First-principles data

- Al on the Si site at the Si-terminated NiSi2(111)/Si-terminated 3C-SiC(111) coincidence interface, substituting for Si 2.5 Å from the interface plane, one solute atom per 1.13 nm², matched at 9:13 surface cells, rotated by 13.9°, SiC strained by 2.9% and 2.9%: r²SCAN (remark: not checked against measurements; an idealized interface, with no sites tried inside the SiC) E_seg vs. substitutional solute in bulk NiSi2 (E_seg < 0: segregation favored) 0.30 eV
- Sb substituting for Si at the coincidence interface of Si-terminated NiSi2(111) with N-terminated TiN(111), one solute atom per 0.88 nm², matched at 7:12 surface cells, rotated by 10.9°, TiN strained by -2.8% and -2.8%: GGA-PBEsol (remark: not checked against measurements; an idealized interface, with no sites tried inside the TiN) minimum segregation energy over all sites, relative to a substitutional site in bulk NiSi2 (negative if bound) -1.27 eV